r²SCAN gives the (11-20) surface of Sc2AsSe (R-3m) (9.5 Å film) a mean nearest-neighbour (NN) spacing of 2.657 Å, a separation of the film's two opposite outermost atomic planes of 7.998 Å and a minimum distance between any two atoms of 2.562 Å. PET-OMAD-S (machine-learned potential) gives Sn substituting for Si (Sn_Si) (6-fold site) in Ni3Si4 (R-3m, rhombohedral) (1 in 16) a substitutional energy of 0.36 eV. optB86b-vdW predicts that a (110)-oriented MgAu2Sn surface (Fm-3m, cubic) (9.5 Å film) has a near-Fermi-level density of states (DOS, window half-width ≈ 0.2 eV) of 0.343 states/eV per atom. r²SCAN predicts that Nb substituting for Ti (15-fold site) in Ti3Pt2Si3 (Cmcm) (1 in 18) has a substitutional energy of 0.33 eV. r²SCAN gives Mn substituting for Fe (Mn_Fe) in Sc6FeTe2 (P-62m, hexagonal) (16.7% Mn) a near-Fermi-level density of states (DOS, window half-width ≈ 0.4 eV) of 0.782 states/eV per atom, a spin polarisation of the electronic states near the Fermi level of 7.69 %, a total spin magnetic moment of the cell of 9.511 Bohr magnetons and a maximum atom-resolved spin moment of 2.808 Bohr magnetons. r²SCAN+SOC predicts that SrPd2Ga (C2/m) has a near-Fermi-level density of states (DOS, window half-width ≈ 0.4 eV) of 0.381 states/eV per atom. r²SCAN gives the (001) surface of Ni4Au2Sn7 (C2/m) (8.2 Å film) a surface formation energy of 1.03 J/m². r²SCAN predicts that fluorite-type PtAl2 (Fm-3m) has a near-Fermi-level density of states (DOS, window half-width ≈ 0.2 eV) of 0.379 states/eV per atom and an avg. Fermi velocity vF of 10.34 10⁵ m/s. HSE06+D3(BJ) gives a freestanding sheet of Mn2CoO6 (P-31m, trigonal) (2 layers) a CBM depth below vacuum of 6.64 eV. HSE06 gives a (001)-oriented RuInO4 surface (P2/c, monoclinic) (5.2 Å film) (remark: not the ground state) a mean nearest-neighbour (NN) spacing of 1.867 Å, a separation of the film's two opposite outermost atomic planes of 4.244 Å and a minimum distance between any two atoms of 1.766 Å. rev-vdW-DF2 gives a neutral B interstitial defect (B_i) in HfTi4NbN6 (Pm, monoclinic) (24-atom cell) a near-Fermi-level density of states (DOS, window half-width ≈ 0.4 eV) of 0.403 states/eV per atom. HSE06 gives a (010)-oriented SrAgVTe3 surface (P21/m, monoclinic) (8.4 Å film) a net magnetization of 0.33 Bohr magnetons per atom. HSE06 predicts that Ag substituting for Cu (Ag_Cu) in ZrCuGeAs (P4/nmm, tetragonal) (1 in 8) has a substitutional energy of 0.69 eV. HSE06 predicts that a (001)-oriented MgV2O6 surface (C2/c, monoclinic) (10.8 Å film) has an ionization energy of 9.36 eV. BEEF-vdW predicts that YCu2Ga2 (P4/nmm) has a near-Fermi-level density of states (DOS, window half-width ≈ 0.4 eV) of 0.478 states/eV per atom. r²SCAN gives In substituting for Tl in LiTlSe2 (I-42d) (1 in 8) a lattice parameter a of 6.017 Å, a length of lattice vector c of 12.01 Å, a mean dopant–neighbour distance over the 4 closest atoms of 2.600 Å and a relative change in volume per atom of -0.485 %. PBEsol+DMFT predicts that a (10-11)-oriented SrMn2F6 surface (P-31m, trigonal) (3.5 Å film) has a calculated energy gap of 6.62 eV. LDA+SOC predicts that 1T-PtSe2 has a near-Fermi-level density of states (DOS, window half-width ≈ 0.2 eV) of 0.290 states/eV per atom and an avg. Fermi velocity vF of 4.342 10⁵ m/s. LDA gives V3CoGaSe8 (R3m, rhombohedral) (remark: doubtful: the average over energy may be far from the value at the Fermi level itself, and can even change the other way) a near-Fermi-level density of states (DOS, window half-width ≈ 0.4 eV) of 0.619 states/eV per atom and a spin polarisation of the electronic states near the Fermi level of -12.86 %. r²SCAN predicts that PdSnS (Pca21, orthorhombic) (remark: without LO-TO splitting) has a top zone-centre optical mode of 318 cm^-1. HSE06 gives Mg substituting for Zn (site 2 of 3) in Y2AgZn4Al3 (C222) (1 in 12) (remark: doubtful) a near-Fermi-level density of states (DOS, window half-width ≈ 0.4 eV) of 0.313 states/eV per atom. r²SCAN predicts that a neutral Y-site vacancy (V_Y) (16-fold site) in Y3Fe2Co6Ni (C2/m, monoclinic) (36-atom cell, from the pure elements) has an E_f of 1.66 eV. HSE06 gives a (010)-oriented LaSeO3F surface (P21/m, monoclinic) (7.4 Å film) (remark: doubtful: the cells may differ in a second way, such as a distortion that only some of them made, so their differences needn't come from the stated change) a surface formation energy of 0.33 J/m². HSE06 predicts that a (001)-oriented K2Na2ThO4 surface (C2/m, monoclinic) (7.1 Å film) has an ionization energy of 3.36 eV. HSE06 predicts that a (101)-oriented Ti5AlSb2 surface (I4/mcm, tetragonal) (11.5 Å film) has a calculated energy gap of 0.00 eV. r²SCAN predicts that the (11-20) surface of SrTiSn3 (P63/mmc) (3.5 Å film) has a work function Φ of 4.36 eV. r²SCAN predicts that a neutral N-site vacancy (V_N) (site 2 of 3) in Ga6AlN3P4 (R3m, rhombohedral) (56-atom cell, from the pure elements) (remark: doubtful) has an E_f of 2.73 eV. WC predicts that the (100) surface of CoPt2Cu4 (Immm) (5.3 Å film) has a work function Φ of 4.65 eV. As measured, BaF2 (Fm-3m) has a surface energy of 0.28 J/m² (experimental). PBEsol predicts that the (110) surface of cubic BaF2 (Fm-3m) (6.5 Å film) has a surface formation energy of 0.47 J/m². PBEsol predicts that a (100) thin film of NbRh5 (about 8 Å thick, with Ta for the outermost Nb) has a near-Fermi-level density of states (DOS, window half-width ≈ 0.2 eV) of 1.350 states/eV per atom. MS2 gives BiAlB2O6 (C2, monoclinic) (remark: doubtful: it includes the strain energy of another functional's geometry) an alloy formation enthalpy from the C2 parent compounds BiB3O6 and BiAl3O6 of -32.87 meV atom⁻¹. vdW-DF2 predicts that Ti substituting for Al in In4AlSb5 (I-4) (1 in 4) (remark: doubtful: it includes the strain energy of another functional's geometry) has a substitutional energy of 0.87 eV.